- Sr3Mg2Zn [P4/mmm]: DFT (r2SCAN) resistivity times mean free path along worst axis 17.1 ×10⁻¹⁶ Ω m²
- La2Ni2Al3 [C2/m, no. 12]: DFT (r2SCAN) resistivity times mean free path along worst axis 22.0 ×10⁻¹⁶ Ω m²
- CaPdGe2 [Immm, no. 71]: DFT (r2SCAN) resistivity times mean free path along worst axis 52.3 ×10⁻¹⁶ Ω m²
- Ba2Ag3In [Cm, no. 8]: DFT (r2SCAN) resistivity times mean free path along worst axis 51.1 ×10⁻¹⁶ Ω m²
- CaRu2Ge2 [I4/mmm, no. 139]: DFT (r2SCAN) resistivity times mean free path along worst axis 42.1 ×10⁻¹⁶ Ω m²
- Sr2Pd6Sb3 [P-62m, no. 189]: DFT (r2SCAN) resistivity times mean free path along worst axis 44.2 ×10⁻¹⁶ Ω m²
- LiPd4HgP [P4/mmm]: DFT (r2SCAN) resistivity times mean free path along worst axis 24.3 ×10⁻¹⁶ Ω m²
- FeIrPd [P4/nmm, no. 129]: DFT (r2SCAN) resistivity times mean free path along worst axis 21.1 ×10⁻¹⁶ Ω m²